Formula & Symmetry & System & Method & Remark & Result \\
\hline
rhombohedral MoBO3 & R-3c & - & r2SCAN, at 300 K with vibrations & - & phonon-corrected volume V at room temperature from the r2SCAN meta-GGA 10.10 Å³/atom \\
Ag2AuRhS4 & Pbam & - & hybrid DFT (HSE06) & - & total magnetic moment per atom 0.0 μ_B/atom \\
V2P2O7 & P21/c & - & r2SCAN+U & - & maximum magnetic moment on an individual atom 2.27 μ_B; magnetic polarization J 0.00 T; energy gain of the FM state over the most stable alternative spin configuration -19 meV per magnetic atom \\
monoclinic Zn2SnGeN4 & Pc & - & r2SCANh & - & average volume per atom 12 Å³/atom \\
rhombohedral CaAl2Sb2 & R-3m & - & hybrid DFT (HSE06) & - & calculated E_g^dir 1.27 eV \\
orthorhombic CsZnScS3 & Cmcm & - & DFT (PBEsol) & - & ΔH_f -1.5 eV atom⁻¹ \\
NaCoO2 & Pna21 & - & Boltzmann equation in r2SCAN+U & - & relative contribution of phonon coherences to the lattice thermal conductivity at room temperature (BTE, r2SCAN+U) 17.00 %; mean fractional linewidth ⟨Γ/ω⟩ at room temperature from the r2SCAN+U phonon Boltzmann equation 4.00 % \\
(10-12) hexagonal Sr4Be6AlSi surface & P-6m2 & - & r2SCAN+rVV10 & - & surface energy 0.6 J/m² \\
rhombohedral Ta2Zn3Al14Ge & R-3m & - & DFT (r2SCAN) & - & ΔH_f 0.0 eV atom⁻¹ \\
tetragonal Hg2SiTe4 & I-42m & - & hybrid DFT (HSE06) & - & calculated VBM–CBM gap 1.5 eV \\
Li2MgSe2 & P-3m1 & - & DD-RSH-CAM with spin-orbit coupling & - & calculated bandgap difference (lowest direct − fundamental, DD-RSH-CAM) 0.05 eV \\
YBi & P-6m2 & (21-31) surface & DFT (r2SCAN) & perhaps lowered by a distortion & surface energy 0.8 J/m² \\